DFT results

r2SCAN + Boltzmann transport with a constant relaxation time run on scandium rhodium carbide (Sc3RhC4) (space group Immm), r2SCAN-relaxed structure, a < b < c (remark: this method missed its lab check on Hall coefficients for a constant mean free path; the lattice has imaginary phonons at 295 K in one or more functionals; a component's sign depends on the scattering that is assumed; so anisotropic that a polycrystal's value can lie far from the mean) finished: ordinary weak-field Hall coefficient at 295 K (negative if electron-like) (field along a) = 0.423 ×10⁻¹⁰ m³/C, ordinary weak-field Hall coefficient at 295 K (negative if electron-like) (field along b) = 5.04 ×10⁻¹⁰ m³/C, ordinary weak-field Hall coefficient at 295 K (negative if electron-like) (field along c) = 3.12 ×10⁻¹⁰ m³/C, ordinary weak-field Hall coefficient at 295 K (negative if electron-like) (averaged over directions) = 2.86 ×10⁻¹⁰ m³/C
r2SCAN+SOC + Boltzmann transport with a constant relaxation time run on Ta-Ir compound TaIr (space group Pmma), r2SCAN-relaxed structure, b < c < a (remark: the same calculation in r2SCAN missed its lab check on Hall coefficients for a constant mean free path; a component's sign depends on the scattering that is assumed) finished: ordinary weak-field Hall coefficient at 295 K (negative if electron-like) (field along a) = 0.751 ×10⁻¹⁰ m³/C, ordinary weak-field Hall coefficient at 295 K (negative if electron-like) (field along b) = 0.679 ×10⁻¹⁰ m³/C, ordinary weak-field Hall coefficient at 295 K (negative if electron-like) (field along c) = 0.794 ×10⁻¹⁰ m³/C, ordinary weak-field Hall coefficient at 295 K (negative if electron-like) (averaged over directions) = 0.741 ×10⁻¹⁰ m³/C
PBEsol + Boltzmann transport with a constant mean free path run on HfCu2P2 (space group P-3m1), r2SCAN structure (remark: the same calculation in r2SCAN missed its lab check; the mean Hall coefficient's sign depends on the scattering that is assumed) finished: ordinary weak-field Hall coefficient at 295 K (negative if electron-like) (field along a) = -8.02 ×10⁻¹⁰ m³/C, ordinary weak-field Hall coefficient at 295 K (negative if electron-like) (field along c) = 13.4 ×10⁻¹⁰ m³/C, ordinary weak-field Hall coefficient at 295 K (negative if electron-like) (averaged over directions) = -0.864 ×10⁻¹⁰ m³/C
LAK + Boltzmann transport with a constant relaxation time run on Ba-Bi compound Ba2Bi3 (space group Immm), r2SCAN-relaxed structure, a < b < c (remark: the same calculation in r2SCAN missed its lab check on Hall coefficients for a constant mean free path; without dispersion, so weakly bound layers or chains may lie too far apart; a component's sign depends on the scattering that is assumed; so anisotropic that a polycrystal's value can lie far from the mean) finished: ordinary weak-field Hall coefficient at 295 K (negative if electron-like) (field along a) = -1.10 ×10⁻¹⁰ m³/C, ordinary weak-field Hall coefficient at 295 K (negative if electron-like) (field along b) = 14.6 ×10⁻¹⁰ m³/C, ordinary weak-field Hall coefficient at 295 K (negative if electron-like) (field along c) = 5.28 ×10⁻¹⁰ m³/C, ordinary weak-field Hall coefficient at 295 K (negative if electron-like) (averaged over directions) = 6.25 ×10⁻¹⁰ m³/C
LAK + Boltzmann transport with a constant mean free path run on Ca-Au compound CaAu2 (space group Imma), r2SCAN-relaxed structure, a < b < c (remark: the same calculation in r2SCAN missed its lab check) finished: ordinary weak-field Hall coefficient at 295 K (negative if electron-like) (field along a) = -4.55 ×10⁻¹⁰ m³/C, ordinary weak-field Hall coefficient at 295 K (negative if electron-like) (field along b) = -2.23 ×10⁻¹⁰ m³/C, ordinary weak-field Hall coefficient at 295 K (negative if electron-like) (field along c) = -3.66 ×10⁻¹⁰ m³/C, ordinary weak-field Hall coefficient at 295 K (negative if electron-like) (averaged over directions) = -3.48 ×10⁻¹⁰ m³/C
HSE06 + Boltzmann transport with a constant relaxation time run on Li-Ir-In compound LiIrIn2 (space group Fm-3m), r²SCAN geometry (remark: the same calculation in r2SCAN missed its lab check on Hall coefficients for a constant mean free path) finished: ordinary weak-field Hall coefficient at 295 K (negative if electron-like) = 1.29 ×10⁻¹⁰ m³/C
r2SCAN + Boltzmann transport with a constant mean free path run on scandium ruthenium phosphide (ScRuP) (space group P-62m), r²SCAN geometry (remark: this method missed its lab check; so anisotropic that a polycrystal's value can lie far from the mean) finished: ordinary weak-field Hall coefficient at 295 K (negative if electron-like) (field along a) = -2.97 ×10⁻¹⁰ m³/C, ordinary weak-field Hall coefficient at 295 K (negative if electron-like) (field along c) = 52.6 ×10⁻¹⁰ m³/C, ordinary weak-field Hall coefficient at 295 K (negative if electron-like) (averaged over directions) = 15.5 ×10⁻¹⁰ m³/C
r2SCAN + Boltzmann transport with a constant relaxation time run on L12 Rh3Ti, r²SCAN geometry (remark: this method missed its lab check on Hall coefficients for a constant mean free path) finished: ordinary weak-field Hall coefficient at 295 K (negative if electron-like) = 2.04 ×10⁻¹⁰ m³/C
PBEsol + Boltzmann transport with a constant mean free path run on tantalum (Ta) (space group Im-3m), r²SCAN geometry (remark: the same calculation in r2SCAN missed its lab check) finished: ordinary weak-field Hall coefficient at 295 K (negative if electron-like) = 0.932 ×10⁻¹⁰ m³/C
r2SCAN+SOC + Boltzmann transport with a constant mean free path run on Cu7Cd4As (space group Pnnm), r2SCAN structure, axes c < a < b (remark: the same calculation in r2SCAN missed its lab check; a component's sign depends on the scattering that is assumed) finished: ordinary weak-field Hall coefficient at 295 K (negative if electron-like) (field along a) = 0.116 ×10⁻¹⁰ m³/C, ordinary weak-field Hall coefficient at 295 K (negative if electron-like) (field along b) = -0.283 ×10⁻¹⁰ m³/C, ordinary weak-field Hall coefficient at 295 K (negative if electron-like) (field along c) = 1.61 ×10⁻¹⁰ m³/C, ordinary weak-field Hall coefficient at 295 K (negative if electron-like) (averaged over directions) = 0.481 ×10⁻¹⁰ m³/C
r2SCAN + Boltzmann transport with a constant relaxation time run on lanthanum palladium antimonide (LaPdSb) (space group P63/mmc), r²SCAN geometry (remark: this method missed its lab check on Hall coefficients for a constant mean free path; without dispersion, so weakly bound layers or chains may lie too far apart; its Fermi surface is small, so slight doping could change this greatly; so anisotropic that a polycrystal's value can lie far from the mean) finished: ordinary weak-field Hall coefficient at 295 K (negative if electron-like) (field along a) = 227 ×10⁻¹⁰ m³/C, ordinary weak-field Hall coefficient at 295 K (negative if electron-like) (field along c) = 253 ×10⁻¹⁰ m³/C, ordinary weak-field Hall coefficient at 295 K (negative if electron-like) (averaged over directions) = 236 ×10⁻¹⁰ m³/C
PBEsol + Boltzmann transport with electron-phonon scattering run on Lu-Au compound LuAu2 (space group I4/mmm) (remark: the same calculation in r2SCAN missed its lab check on Hall coefficients for a constant mean free path) finished: ordinary weak-field Hall coefficient at 295 K (negative if electron-like) (field along a) = -1.91 ×10⁻¹⁰ m³/C, ordinary weak-field Hall coefficient at 295 K (negative if electron-like) (field along c) = 2.15 ×10⁻¹⁰ m³/C, ordinary weak-field Hall coefficient at 295 K (negative if electron-like) (averaged over directions) = -0.558 ×10⁻¹⁰ m³/C, phonon-limited Hall mobility at 295 K (from the means over directions) = 7.2 cm²/(V s)